- CoSc2As2 in P63/mmc: r2SCAN principal component of the electric field gradient at the scandium site 0.14 ×10²¹ V/m², η_Q(Sc) 0.33, Sc quadrupolar coupling constant C_Q (absolute value) 0.757 MHz, frequency of the uppermost Sc NQR line 0.160 MHz, principal component of the electric field gradient at the cobalt site 11.9 ×10²¹ V/m², η_Q(Co) 0.04
- Zn2RhLa2 in C2/m: r2SCAN shortest Zn–Zn bond length 2.53 Å, nearest-neighbour bond length d(Rh–Zn) 2.60 Å, nearest-neighbour bond length d(La–Rh) 2.90 Å
- IrScGe in Pnma: r2SCAN principal component of the electric field gradient at the scandium site -2.12 ×10²¹ V/m², η_Q(Sc) 0.04, Sc quadrupolar coupling constant C_Q (absolute value) 11.3 MHz, frequency of the uppermost Sc NQR line 2.41 MHz, principal component of the electric field gradient at the germanium site 6.27 ×10²¹ V/m², η_Q(Ge) 0.24
- Mg2SbSe in R-3m: r2SCAN C11 73.2 GPa, C12 62.3 GPa, C13 29.8 GPa, C33 128 GPa, C44 37.9 GPa, C14 8.9 GPa
- MnHoSi in Pnma: r2SCAN largest local spin moment inside an atomic sphere, neglecting 4f moments 3.59 μ_B, energy change from the most favourable altermagnetic order to the most favourable competing order -29 meV per magnetic atom
- SiNCl in Pca21: r2SCAN+rVV10 shifted to the HSE06 gap long-wavelength refractive index 1.77, optical dielectric constant 3.12, refractive index at a wavelength of 589 nm 1.79, optical anisotropy Δn in the long-wavelength limit 0.087, refractive-index anisotropy at 589 nm 0.092, V_d 54
- RbLiAc2S4 in Cmcm: r2SCAN with spin–orbit coupling magnitude of the valence-band spin splitting 0.00 meV, valence-band spin-splitting coefficient α 0.00 eV Å, conduction-band spin splitting 0.00 meV, CB spin-splitting coefficient α 0.00 eV Å
- UCu2KBr8 in P-1: r2SCAN+U magnitude of the Cu spin magnetic moment with spin-orbit coupling 0.28 μ_B, magnitude of the U spin magnetic moment with spin-orbit coupling 1.82 μ_B, net spin moment μ_S from a spin-orbit calculation 0.91 μB per formula unit